First-principles data

[rev-vdW-DF2] SiH4 on Rh(111) with 11.9 preadsorbed F atoms per nm², surface cell area 1.01 nm² (remark: it may split as it lands): shortest bond from adsorbate H to surface Rh = 1.71 Å, longest Si-H bond length within the adsorbate = 1.60 Å